Calculated properties

PaHg (P-6m2, No. 187); r²SCAN; DOS at the Fermi level (SOC included): 1.44 per eV per atom
TaNbW6 (Cmmm, No. 65); r²SCAN; DOS at the Fermi level (SOC included): 0.34 per eV per atom; SOC-corrected cohesive energy: 7.50 eV per atom